Calculated properties

compound  case  method  remark  adsorption energy for molecular (undissociated) adsorption, negative if favorable [eV]
TiN(100) (clean surface)  bis(ethylcyclopentadienyl)ruthenium adsorbed on a full inhibitor layer of phenylphosphonic acid (bound by PhPO3H2 → PC6H6O3* + ½ H2; 4.5 per nm²), 1.78 nm² cell  optB88-vdW//r²SCAN+rVV10  not checked against measurements; its electronic state is in doubt  -0.97
bare ruthenium(0001)  tricarbonyl(trimethylenemethane)ruthenium adsorbed on a full inhibitor layer of butyl(dimethylamino)dimethylsilane (bound by SiMe2(nBu)(NMe2) → SiC8H20N* + ½ H2; 1.9 per nm²), less one molecule per cell,, 1.57 nm² cell  r²SCAN+rVV10  not checked against measurements  -3.97
a-SiO$_2$ slab with 4.1 surface OH per nm²  triisobutylaluminium adsorbed on a full inhibitor layer of (dimethylamino)trimethylsilane (bound by SiMe3(NMe2) + H* → SiC3H9* + C2H7N; 2.8 per nm²), 1.45 nm² cell  r²SCAN+rVV10  not checked against measurements; one patch of a glass that a learned potential made; the slab has a lower form  -0.70
O-WF$_5$*-bearing amorphous HfO$_2$ surface with 6.7 OH per nm², made by O-H* + WF$_6$ → O-WF$_5$* + HF  H2 adsorbed, 1.19 nm² cell  HSE06-D3(BJ)//r²SCAN+rVV10  not checked against measurements; one patch of a glass that a learned potential made; the precursor's own reaction is doubtful  -0.15
bare tungsten(110)  triethylaluminium adsorbed on a full inhibitor layer of butanethiol (bound by BuSH → C4H9S* + ½ H2; 6.1 per nm²), 1.48 nm² cell  rev-vdW-DF2//r²SCAN+rVV10  not checked against measurements  -0.47
O-MoOF$_3$*-bearing amorphous Al$_2$O$_3$ surface with 7.2 OH per nm², made by O-H* + MoOF$_4$ → O-MoOF$_3$* + HF  H2 adsorbed, 1.11 nm² cell  r²SCAN+rVV10  not checked against measurements; one patch of a glass that a learned potential made; the slab has a lower form  -0.10
bare Cu(100)  tricarbonyl(trimethylenemethane)ruthenium adsorbed on a full inhibitor layer of aniline (bound by aniline → C6H6N* + ½ H2; 3.9 per nm²), 1.01 nm² cell  r²SCAN+rVV10  not checked against measurements  -0.63